BaAgZn2 [Pmmn] | DFT (r2SCAN) | nearest-neighbour bond length d(Ag–Zn) 2.66 Å | first-neighbor distance r(Zn–Zn) 2.66 Å | nearest-neighbour bond length d(Ba–Zn) 3.42 Å
cubic ScZn₃ [Fm3̄m] | DFT (r2SCAN) | nearest-neighbour bond length d(Sc–Zn) 2.73 Å | first-neighbor distance r(Zn–Zn) 2.73 Å
trigonal CsNaTcBr₆ [P3̄1c] | r2SCAN+rVV10 | nearest-neighbour bond length d(Tc–Br) 2.52 Å | nearest-neighbour bond length d(Na–Br) 2.89 Å | nearest-neighbour bond length d(Cs–Br) 3.55 Å
orthorhombic LaAu₂Si [Cmcm] | DFT (r2SCAN) | nearest-neighbour bond length d(Au–Si) 2.63 Å | nearest-neighbour bond length d(La–Si) 3.11 Å
monoclinic Sr₅Pd₂Bi₅ [C2/m] | r2SCAN+rVV10 | nearest-neighbour bond length d(Pd–Bi) 2.78 Å | first-neighbor distance r(Bi–Bi) 3.31 Å | nearest-neighbour bond length d(Sr–Bi) 3.33 Å | nearest-neighbour bond length d(Sr–Pd) 3.35 Å
trigonal C₆H₁₅BrN₃NaO₃ [P31c] | r2SCAN+rVV10 | nearest-neighbour bond length d(O–H) 0.98 Å | nearest-neighbour bond length d(N–H) 1.02 Å | nearest-neighbour bond length d(C–H) 1.10 Å | nearest-neighbour bond length d(H–Br) 2.28 Å | nearest-neighbour bond length d(Na–O) 2.39 Å
monoclinic Pd₈As₂S [C2/m] | DFT (r2SCAN) | nearest-neighbour bond length d(Pd–As) 2.40 Å | nearest-neighbour bond length d(Pd–S) 2.49 Å
trigonal KCdAsF₆ [P312] | DFT (r2SCAN) | nearest-neighbour bond length d(As–F) 2.06 Å | nearest-neighbour bond length d(Cd–F) 2.24 Å | nearest-neighbour bond length d(K–F) 2.68 Å
BaHf(AsO4)2 [P-3] | DFT (r2SCAN) | nearest-neighbour bond length d(As–O) 1.65 Å | nearest-neighbour bond length d(Hf–O) 2.06 Å | nearest-neighbour bond length d(Ba–O) 3.03 Å
tetragonal Ba₂SrSnN [P4/mmm] | r2SCAN+rVV10 | nearest-neighbour bond length d(Sr–N) 2.64 Å | nearest-neighbour bond length d(Ba–N) 2.74 Å | nearest-neighbour bond length d(Ba–Sn) 3.80 Å
hexagonal SrPdGe [P6̄m2] | DFT (r2SCAN) | nearest-neighbour bond length d(Pd–Ge) 2.48 Å | nearest-neighbour bond length d(Sr–Pd) 3.36 Å
orthorhombic Cu₃GeO₄ [Pmn2₁] | DFT (r2SCAN) | nearest-neighbour bond length d(Ge–O) 1.75 Å | nearest-neighbour bond length d(Cu–O) 1.90 Å
CsRbSnTeS2 [C2/m] | r2SCAN+rVV10 | nearest-neighbour bond length d(Sn–S) 2.34 Å | nearest-neighbour bond length d(Sn–Te) 2.68 Å | nearest-neighbour bond length d(Rb–S) 3.24 Å | nearest-neighbour bond length d(Cs–S) 3.50 Å
rhombohedral Sc₂S₃ [R3̄c] | DFT (r2SCAN) | nearest-neighbour bond length d(Sc–S) 2.55 Å
MgCrIn5 [P4/mmm] | DFT (r2SCAN) | nearest-neighbour bond length d(Cr–In) 2.87 Å | first-neighbor distance r(In–In) 3.11 Å | nearest-neighbour bond length d(Mg–In) 3.15 Å
Y2PdAg [P21/m] | DFT (r2SCAN) | nearest-neighbour bond length d(Pd–Ag) 2.92 Å | nearest-neighbour bond length d(Y–Pd) 2.96 Å